Calculated properties

| compound | space group | functional | shear modulus [GPa] | Young's modulus [GPa] |
|---|---|---|---|---|
| LiBaMgRuSi | P4/nmm | DFT (r2SCAN) | 24 | 61 |
| orthorhombic CoLaGe$_2$ | Cmcm, No. 63 | DFT (r2SCAN) | 54 | 136 |
| rhombohedral NiMgGe$_3$O$_8$ | R$\bar{3}$m, No. 166 | DFT (r2SCAN) | 82 | 202 |
| rhombohedral Ru$_2$Sr$_3$O$_9$ | R$\bar{3}$m, No. 166 | DFT (r2SCAN) | 56 | 146 |